Computed values

When Ca on Y's site next to N on O's site in cubic Y2O3 (Ia-3) (charge +1, spin 1/2, on the Y site with 6 O at a mean 2.28 Å, about C1 symmetry, nucleus: Y with 6 O at 2.24 to 2.35 Å, 5.01 Å from the atom with the most spin) is calculated with HSE06 (remark: the isotropic part lacks core polarization), the ⁸⁹Y isotropic hyperfine coupling constant is -1.64 MHz and the ⁸⁹Y dipolar hyperfine coupling constant T (A∥ = A_iso + 2T) is -0.18 MHz.

When NH2 on α-cristobalite SiO2(101) with 4.9 Cl/nm² (0.61 intact molecules per nm²) is calculated with r2SCAN+rVV10 (remark: not checked against measurements; at best metastable, as a reacted form is lower in r2SCAN+rVV10), the adsorption energy E_ads (negative = exothermic) is -0.35 eV.

When a vacancy–magnesium defect pair (V_C–Mg_C) in cubic diamond (carbon) (net spin moment: 0 μB for charge 0, 1 μB for charge -1, metastable defect configuration for charge -1) is calculated with r2SCAN (remark: may be a broken-symmetry spin state; such energies were too low in their lab check), the vertical emission energy for radiative electron capture at charge state 0 is 2.40 eV, the vertical absorption energy for exciting an electron from the defect at charge -1 to the conduction band is 2.60 eV, the classical (Franck-Condon) emission energy for radiative hole capture at charge -1 is 1.76 eV and the optical ionization energy (vertical) for hole detrapping from charge 0 is 1.96 eV.

We ran r2SCAN+rVV10 on C2H4 adsorbed on θ-TaN(0001), with a full layer of NH in the places of the next N (coverage 1.12 per nm², intact) (remark: an idealized termination) and found that its adsorption-induced deformation energy of the surface is 0.01 eV, its distortion energy of the adsorbate, E_dist,ads is 0.00 eV, its interaction term of the adsorption energy, with adsorbate and surface in their deformed geometries is -0.24 eV, its nonlocal dispersion contribution to the adsorption energy is -0.16 eV, its ΔZPE of adsorption is 0.03 eV and its ω_max of the adsorbate (harmonic) is 3208 1/cm.

When the band of the antisymmetric C-H stretch of CH3 bonded to N (2 modes per cell) at the reacting site after the step NMe2* → MeN=CH2* + H* (earlier: NMe2 is adsorbed alone) on bare (0001)-oriented Ru (1.0 nm² surface cell) is calculated with PBEsol (remark: such values missed their lab check in r2SCAN+rVV10; the product may have lower forms), the intensity-weighted mean harmonic frequency is 2943 1/cm.

We ran r2SCAN on a Zn atom (bonded to 4 O; 3.44 Å from the defect) at an O vacancy with one H 2.5 Å away (charge -1; as H on metal; the missing O was bonded to 2 In and 2 Zn; the metals nearest to the vacant site are In at 1.6 Å, In at 1.9 Å, In at 2.5 Å, Zn at 2.5 Å and Zn at 2.8 Å) in amorphous multicomponent oxide with In, Ga and Zn cations in a mole ratio of 5:1:6 (remark: not checked against measurements; a learned potential made the glass; it may ionize in a larger cell; metals trap two of the electrons, and in HSE06 such forms are almost never as stable as charge +1; includes a lasting rearrangement of the glass; without the cell's charged background, about 0.2 eV higher per unit of positive charge; with the core hole its sign may differ) and found that its Zn 1s BE shift (initial state only) vs. mean Zn BE of the defect-free film is 0.03 eV and its Zn 1s binding energy shift without final-state effects, relative to the same atom in the absence of the defect is -0.02 eV.

When the reaction Si-O + H2S → Si-SH + H-O of one molecule with one Si-O bond in amorphous SiOCN containing 11 atomic percent hydrogen (modeled as Si40O40N18C10H14) (at one 1.66 Å bond picked as typical, with the attacked Si bonded to 2 O, 1 N and 1 C, and the leaving O to 2 Si at an angle of 120° to the bond, in the product) is calculated with r2SCAN+rVV10 (remark: the glass is a bond-switching model; the attacked bond doesn't fully break), the atoms-in-molecules (AIM) charge on the Si undergoing attack is 2.95 e, the Bader charge of the leaving oxygen is -1.53 e, the Bader charge of the sulfur from the molecule is -0.59 e and the AIM charge on the hydrogen atom being transferred is 0.67 e.

When the reaction MoHF4* + H* → MoF4* + H2* on Mo(110) is calculated with harmonic transition-state theory on r2SCAN+rVV10//rev-vdW-DF2 (remark: the same calculation in rev-vdW-DF2 missed its lab check on barriers; only an estimate, as no saddle converged), the log10 of the forward rate constant in site⁻¹ s⁻¹ at 200 °C and unit coverages is 6.5, the log10 of the forward rate constant in site⁻¹ s⁻¹ at 300 °C and unit coverages is 7.6, the log10 of the forward rate constant in site⁻¹ s⁻¹ at 400 °C and unit coverages is 8.4 and the log10 of the reverse reaction rate per site in s⁻¹ at unit coverages and 300 °C is 11.4.

When outward nitrogen transport at the (100)-oriented rhodium surface (6 N* per cell, areal density 10.4 nm⁻², weakest-binding N emerging from its minimum-energy site ≤ 2.15 Å deep to its minimum-energy surface site, other N* staying adsorbed) is calculated with RPBE + harmonic transition-state theory on rescaled rev-vdW-DF2 geometries and vibrations (remark: not checked against measurements; a whole plane shifted sideways, so it may depend on the slab's size; metastable, as a structure with one of the layer's atoms under the surface lies lower; a lower route may have been missed), the log₁₀(k/s⁻¹) at 200 °C is 9.6, the log₁₀(k/s⁻¹) at 300 °C is 10.2 and the log₁₀(k/s⁻¹) at 400 °C is 10.7.

We ran LAK with a full core hole on r2SCAN geometries on an O atom (of a hydroxyl; neighbours In at 2.10 Å (which has 6 O), In at 2.12 Å (6 O); H at 0.982 Å; 0.98 Å from the defect) at interstitial H (charge +1; as a hydroxyl; nearest metals In at 2.5 Å, In at 2.5 Å, In at 2.6 Å, In at 2.9 Å and Ga at 3.0 Å) in a-InGaO (In:Ga = 2:1) (remark: such values missed their lab check; a learned potential made the glass) and found that its shift in the O K-edge absorption threshold with respect to the same atom without the defect is 1.45 eV and its E_centroid(with defect) − E_centroid(without defect) for the same atom's O K-edge absorption is 0.75 eV.

When S on Si's site next to interstitial Ni in diamond cubic Si (Fd-3m) (charge 0) is calculated with r2SCAN (remark: such values missed their lab check; one k-point can split like atoms by about 0.3 eV; the frozen core may make Si's shifts 10 to 20% too large), the initial-state Si 2p core-level binding energy shift relative to the pristine crystal for an atom 4.0 Å from the defect center (higher value of 2 inequivalent site types at that distance) is 0.03 eV, the initial-state Si 2p BE shift vs. pristine bulk (one atom, 4.1 Å from defect center) is 0.09 eV, the initial-state Si 2p BE shift vs. pristine bulk (one atom, 4.4 Å from defect center) is 0.02 eV, the initial-state Si 2p core-level binding-energy shift relative to the perfect crystal, averaged over 2 atoms 4.5 Å from the defect center is -0.11 eV, the initial-state Si 2p core-level binding-energy shift relative to the perfect crystal, averaged over 2 atoms 5.5 Å from the defect center is 0.23 eV and the initial-state Si 2p BE shift vs. pristine bulk (one atom, 6.2 Å from defect center) is -0.28 eV.

When monolayer HfSe2 on a polar monolayer of α-In2Se3-type Ga2Se3 (1×1 on 1×1 cells, the polar layer strained to fit) is calculated with r2SCAN+rVV10 (remark: not checked against measurements), the absolute electrostatic potential step across an isolated α-In2Se3-type Ga2Se3 layer on this lattice is 1.305 V.

We ran HSE06-D3(BJ)//r2SCAN+rVV10 on the reaction OH* + HCOOH → O2CH* + H2O (surface group's replacement) on OH-covered wurtzite ZnO(0001) with 5.6 bridging OH groups per nm² (1.08 nm² supercell) (remark: not checked against measurements; no saddle was found; the polar slab has an unscreened field; the product isn't quite the equation's) and found that its overall barrier height, largest energy difference between any state and a later, higher one, counting desorption is 1.13 eV.

We ran ωB97M-V//r2SCAN+rVV10 on the reaction Hf(C2H5)3* + F* + C2H6(g) → Hf(C2H5)4* + HF(g) at a top Hf atom (originally bonded to 6 F; already out on the surface, 6.3 Å from its lattice site) on fluorinated m-HfO2(-111) with 18.3 F/nm² (rebuilt surface structure, A_cell = 1.31 nm²) (remark: not checked against measurements; includes a rearrangement of the surface; the surface has many rebuilt forms, and lower ones may exist; the surface is metastable, as it has a lower form) and found that its reaction energy for uptake of the ligand is 3.33 eV.

When diffusion of the Ir vacancy along the coincidence interface of IrAl(110) with O-terminated α-quartz SiO2(0001) (periodic interface cell with 10:6 surface cells, 0° between the lattices, SiO2 strain 1.4% × -0.6%) is calculated with r2SCAN (remark: this method missed its lab check; an idealized interface), the segregation energy relative to the same defect in bulk IrAl (negative = favourable) is -0.31 eV.

When a Si atom (bonded to 3 O at 1.61 to 1.72 Å; 1.4 Å from the defect's centre; 6.5 Å into the amorphous SiO2 from the other interface) at an O vacancy (charge 0; 5.9 Å into the amorphous SiO2 from the interface) in a stack of a-Al2O3 on a-SiO2 is calculated with HSE06 (remark: one small model of the interface), the q_IAO(Si) in the ground state is 1.37 e.